Calculated properties

pristine platinum (111) substrate, surface Pt atom (bonded to 9 Pt, and to O of the adsorbate; level with the adsorbate-free surface's top heavy atom) beside intact adsorbed EtOH, adsorbed at an areal density of 0.94/nm²
functional: r2SCAN ΔSCF on r2SCAN+rVV10 geometries
Pt 4f7/2 BE (vs. EF, one-point calibration to experiment): 70.95 eV
platinum 4f7/2 core-electron binding energy shift (ΔCEBE) from the same level in the substrate: -0.11 eV
initial-state component of the Pt 4f7/2 binding energy shift with respect to the substrate line: -0.07 eV
final-state contribution to the Pt 4f7/2 core-level shift relative to the substrate peak: -0.04 eV

Au/Nb(110) (single adatom)
functional: DFT-PBEsol
remark: the same calculation in r2SCAN+rVV10 missed its lab check on barriers
adatom migration barrier for hopping in the most favorable direction: 0.355 eV

a-InGaZnO4 (cooling rate 270 K/ps), Ga atom (neighbours O at 1.83, 1.85, 1.85 and 1.87 Å; nearest metal Ga at 3.02 Å; 2.35 Å from the defect) at interstitial H (charge +1; as a hydroxyl; nearest metals Ga at 2.4 Å, Zn at 2.5 Å, Ga at 3.2 Å, Ga at 3.3 Å and In at 3.4 Å)
functional: LAK ΔSCF on r2SCAN geometries
remark: not checked against measurements; a learned potential made the glass; without the cell's charged background, about 0.2 eV higher per unit of positive charge
ΔBE(Ga 2p) relative to the Ga mean in the defect-free film: 0.47 eV

alpha-quartz SiO2 (P3221), Al on Si's site next to Ge on Si's site, net spin 1 μB at charge 0 and 0 μB at charge -1
functional: DFT-HSE06
remark: from an extrapolated curve; such barriers missed their lab check, and real ones can be far lower
classical activation energy for hole capture at charge -1, from the CC diagram: 0.16 eV

pristine p(2×2)-reconstructed Si0.5Ge0.5(100) slab with tilted dimers after H adsorption at 4.9 per nm², surface area of 1.23 nm² per cell
functional: r2SCAN+rVV10
remark: from a provisional projection; one random arrangement of the alloy
mean ICOHP of the intact back bonds to Ge, Si before the modification (surface Ge bonded to 1 H of the added atoms): -4.77 eV
mean ICOHP of the intact back bonds to Ge, Si after the modification (surface Ge bonded to 1 H of the added atoms): -5.16 eV

a-InGaZnO (In:Ga:Zn = 1:3:2), Zn atom (bonded to 5 O; 3.74 Å from the defect) at an O vacancy (charge 0; the missing O was bonded to 2 Ga and 2 Zn; nearest metals Zn at 1.5 Å, Ga at 1.5 Å, Zn at 2.3 Å, Ga at 2.3 Å and Ga at 3.5 Å)
functional: LAK on r2SCAN geometries
remark: such values missed their lab check; a learned potential made the glass
⁶⁷Zn C_Q: 7.1 MHz

Al-Sc compound Al2Sc (Fd-3m), substrate-free layer, 1.96 nm thick, parallel to the (111) plane, 17 atomic layers, Al termination top and bottom, bulk-truncated d12(Al–Sc) = 1.64 Å, 300 K, I ∥ [10-1], site-projected within atomic spheres
functional: DFT-r2SCAN
relative contribution of atomic layer 7 from the top (aluminum) to the ballistic conductance: 0.8 %
relative contribution of atomic layer 8 from the top (scandium) to the ballistic conductance: 10.0 %
relative contribution of atomic layer 9 from the top (aluminum) to the ballistic conductance: 2.5 %
relative contribution of atomic layer 10 from the top (scandium) to the ballistic conductance: 10.0 %
relative contribution of atomic layer 11 from the top (aluminum) to the ballistic conductance: 0.8 %
relative contribution of atomic layer 12 from the top (scandium) to the ballistic conductance: 9.5 %

O vacancy plus 2 H near the a-HfO2/a-SiO2 heterointerface, model 2, a-HfO2 side of interface 1, d = 1.0 Å
functional: DFT-HSE06
remark: one site in one model; the passivant doesn't stay bonded at the defect
total spin magnetisation in charge state +4: 0.00 Bohr magnetons